| compound | symmetry | system | theory | remark | result |
|---|---|---|---|---|---|
| CaN$_2$Cl$_2$ | C2/m, monoclinic | biaxially strained by +0.8% in the (001) plane | DD-r2SCANH | - | computed smallest direct gap 10.16 eV |
| Cs$_2$MoF$_5$ | P4/mmm, tetragonal | - | PET-OMat-S (machine-learned potential) | not the ground state | B$_0$ 19 GPa |